Calculated properties

We ran rVV10 on GeH₃BCl₅NSi (P2₁/m) (pressurized to 1 GPa) and found that its directionally averaged hole effective mass (harmonic mean) is 2.137 mₑ.
When C₁₈H₁₆Cl₂N₄Pd (P-1) (pressurized to 2 GPa) is calculated with HSE06+D3 (remark: doubtful), the directionally averaged hole effective mass (harmonic mean) is 2.038 mₑ.